{"formula": "hydroxylated β-Ga2O3(010), with 5.8 terminal OH and 5.8 bridging OH per nm²", "case": "reaction O-H* + SnCl4 → O-SnCl3* + HCl (first ligand exchange), 1.37 nm² cell", "xc": "rev-vdW-DF2//r²SCAN+rVV10", "remark": "not checked against measurements", "adsorption energy before reaction (negative if bound) [eV]": -1.49, "net reaction energy including product desorption, from separated reactants to separated products [eV]": -0.25, "energy change from the separated reactants to the separated products, at the energetically preferred site found [eV]": -0.89, "E_rxn with the gaseous product still adsorbed, relative to the separated reactants [eV]": -0.36, "product desorption energy [eV]": 0.11}
{"formula": "hydrogen-terminated Si(001)-2×1 surface, in-plane strain −3.0% (positive = tensile)", "case": "reaction PH3(g) + H* → PH2* + H2(g) (exchange with a surface group; the two bonds swap partners) at a surface Si atom, 2.22 nm² surface cell", "xc": "rev-vdW-DF2//r²SCAN+rVV10", "remark": "not checked against measurements", "adsorption energy before reaction (negative if bound) [eV]": -0.17, "net reaction energy including product desorption, from separated reactants to separated products [eV]": -0.31, "E_rxn with the gaseous product still adsorbed, relative to the separated reactants [eV]": -0.32, "product desorption energy [eV]": 0.01}
{"formula": "OH-covered amorphous HfO2 (6.7 nm⁻²)", "case": "etch step HCl(g) → Cl (on 1 Hf) + H (on 1 O) (HCl splitting its H-Cl bond, starting over Hf and O), 1.19 nm² surface cell", "xc": "HSE06-D3(BJ)//r²SCAN+rVV10", "remark": "not checked against measurements; one patch of a glass that a learned potential made", "adsorption energy before reaction (negative if bound) [eV]": -0.46, "energy change from the separated reactants to the product [eV]": -1.20}
{"formula": "otherwise hydrogen-covered Si0.5Ge0.5(001)-(2×1) surface, epitaxially strained to the Si lattice parameter (−2.0%)", "case": "reaction SiH2Cl2(g) → SiH2Cl* + Cl* (dissociative adsorption) at the two atoms of one dimer (bare Ge and bare Ge), 2.36 nm² surface cell", "xc": "rev-vdW-DF2//r²SCAN+rVV10", "remark": "not checked against measurements; one random arrangement of the alloy", "adsorption energy before reaction (negative if bound) [eV]": -0.42, "energy change on going from the separated reactants to the product [eV]": -1.27}
{"formula": "hydroxylated monoclinic ZrO2(-111) with 4.5 bridging OH/nm²", "case": "reaction OH* + EtSH → SEt* + H2O (surface group's replacement), 1.33 nm² surface cell", "xc": "rev-vdW-DF2//r²SCAN+rVV10", "remark": "not checked against measurements", "adsorption energy before reaction (negative if bound) [eV]": -0.81}
{"formula": "clean iridium (111) surface", "case": "reaction H2 → H* + H* (dissociative adsorption), 1.02 nm² surface cell", "xc": "rev-vdW-DF2//r²SCAN+rVV10", "remark": "not checked against measurements", "adsorption energy before reaction (negative if bound) [eV]": -0.04, "energy change on going from the separated reactants to the product [eV]": -0.72, "reaction energy ΔE, separated reactants → product, at the most favorable site found [eV]": -0.85}
{"formula": "β-Si3N4(0001) surface with 6.0 NH2 and 6.0 NH groups per nm²", "case": "etch step (*N)2SiF2 + H(g) → (*N)SiF2• + *NH (H• breaking the Si-N back bond, from the N side; once the site has reacted with 1 HF; the site also has a dative bond to *NH2), 1.50 nm² surface cell", "xc": "rev-vdW-DF2//r²SCAN+rVV10", "remark": "not checked against measurements", "adsorption energy before reaction (negative if bound) [eV]": -0.10, "ΔE_rxn (separated reactants → product, most favourable site found) [eV]": -0.60}
{"formula": "otherwise adsorbate-free GaN(11-20) surface", "case": "reaction NH3(g) + CH3* → NH2* + CH4(g) (exchange with a surface group; the molecule's H atom bonds to the surface group's C atom, and the rest of the molecule stays on the surface) at a surface Ga atom, H* on an N next to the site, 1.14 nm² cell", "xc": "RPBE//r²SCAN+rVV10", "remark": "not checked against measurements", "adsorption energy before reaction (negative if bound) [eV]": -1.03, "net reaction energy including product desorption, from separated reactants to separated products [eV]": 0.23}
{"formula": "α-cristobalite SiO2(101) with single silanols (one OH per surface Si) at 4.9 per nm²", "case": "reaction O-H* + Hf(MeCp)2Me(OMe) → O-Hf(MeCp)2Me* + MeOH (first ligand exchange), 1.63 nm² surface cell", "xc": "RPBE//r²SCAN+rVV10", "remark": "not checked against measurements", "adsorption energy before reaction (negative if bound) [eV]": 0.30, "net reaction energy including product desorption, from separated reactants to separated products [eV]": 0.12, "energy change from the separated reactants to the separated products, at the energetically preferred site found [eV]": 0.15, "E_rxn with the gaseous product still adsorbed, relative to the separated reactants [eV]": 0.07, "product desorption energy [eV]": 0.06}
{"formula": "4H-SiC(0001) slab whose top-layer Si atoms are each capped with a single H", "case": "etch step (*C)3SiH + HCl(g) → (*C)2SiHCl + *CH (HCl breaking the Si-C back bond), 0.98 nm² surface cell", "xc": "HSE06-D3(BJ)//r²SCAN+rVV10 with a ωB97M-V cluster correction", "remark": "not checked against measurements; on the hexagonally stacked one of this polytype's two terraces", "reactant adsorption energy (negative if bound) [eV]": -0.13, "E_rxn (product minus isolated reactants) [eV]": 1.10}
{"formula": "hydrogen-passivated germanium (110) surface", "case": "reaction Si3H8(g) + H* → Si2H5* + SiH4(g) (exchange with a surface group; the molecule's Si atom gives one of its own H atoms to the leaving group, and takes the surface's) at a surface Ge atom, 1.36 nm² surface cell", "xc": "HSE06-D3(BJ)//r²SCAN+rVV10", "remark": "not checked against measurements", "adsorption energy before reaction (negative if bound) [eV]": -0.51, "net reaction energy including product desorption, from separated reactants to separated products [eV]": -0.58, "E_rxn with the gaseous product still adsorbed, relative to the separated reactants [eV]": -0.83, "product desorption energy [eV]": 0.25}
{"formula": "fluorine-terminated (110) face of rutile TiO2 with 5.2 bridging and 5.2 singly coordinated F per nm²", "case": "etch step *TiF2 + HF(g) → *TiF2-F + H (on 1 O) (HF splitting its H-F bond), Ti–O = 1.86/1.90/1.90/2.02 Å and Ti–F = 1.97/1.97 Å for one Ti of the site before the step, 1.15 nm² supercell", "xc": "HSE06-D3(BJ)//r²SCAN+rVV10", "remark": "not checked against measurements; sensitive to the slab's thickness; the surface is metastable, as it has a lower form", "adsorption energy before reaction (negative if bound) [eV]": -0.24, "energy change from the separated reactants to the product [eV]": 0.63}
{"formula": "fluorinated In2O3(111) surface of the bixbyite phase at a F coverage of 3.4 nm⁻²", "case": "ligand transfer F* + Sn(acac)2 → acac* + SnF(acac), which hands acac to a top In atom (originally bonded to 3 O and 3 F), 1.78 nm² surface cell", "xc": "r²SCAN+rVV10", "remark": "not checked against measurements", "adsorption energy before reaction (negative if bound) [eV]": -1.58, "energy change from the separated reactants to the products as adsorbed, desorption not included [eV]": -2.06, "reaction energy ΔE = E(separated products) − E(separated reactants), lowest-energy surface structure found [eV]": -0.55}
{"formula": "AlN(10-10) with NH2 on every surface Al and H on every surface N, one per atom", "case": "reaction N-H* + Hf(NMe2)4 → N-Hf(NMe2)3* + HNMe2 (first ligand exchange), 0.93 nm² surface cell", "xc": "ωB97M-V//r²SCAN+rVV10", "remark": "not checked against measurements", "adsorption energy before reaction (negative if bound) [eV]": -1.17, "net reaction energy including product desorption, from separated reactants to separated products [eV]": -0.96, "energy change from the separated reactants to the separated products, at the energetically preferred site found [eV]": -1.04, "E_rxn with the gaseous product still adsorbed, relative to the separated reactants [eV]": -1.45, "product desorption energy [eV]": 0.50}
{"formula": "a-Ta2O5 surface, OH coverage 4.7 nm⁻²", "case": "reaction O-H* + Ti(OiPr)4 → O-Ti(OiPr)3* + iPrOH (first ligand exchange), 1.27 nm² surface cell", "xc": "rev-vdW-DF2//r²SCAN+rVV10", "remark": "not checked against measurements; one patch of a glass that a learned potential made", "adsorption energy before reaction (negative if bound) [eV]": -1.95, "net reaction energy including product desorption, from separated reactants to separated products [eV]": -0.90, "energy change from the separated reactants to the separated products, at the energetically preferred site found [eV]": -1.35, "E_rxn with the gaseous product still adsorbed, relative to the separated reactants [eV]": -1.72, "product desorption energy [eV]": 0.82}
{"formula": "InF3 surface with (01-12) orientation", "case": "ligand transfer F* + Hhfac → hfac* + HF, which hands hfac to a top In atom (originally bonded to 6 F), 1.17 nm² surface cell", "xc": "HSE06-D3(BJ)//r²SCAN+rVV10", "remark": "not checked against measurements", "adsorption energy before reaction (negative if bound) [eV]": -0.80, "energy change from the separated reactants to the products as adsorbed, desorption not included [eV]": -0.52, "reaction energy ΔE = E(separated products) − E(separated reactants), lowest-energy surface structure found [eV]": -0.34}